Q: What does TPSS give for CrB-type yttrium monosilicide (space group Cmcm) (+3% (100) biaxial strain)?
A: The density of states within about 0.2 eV of the Fermi energy is 0.580 states/eV per atom and the average Fermi velocity is 4.167 10⁵ m/s.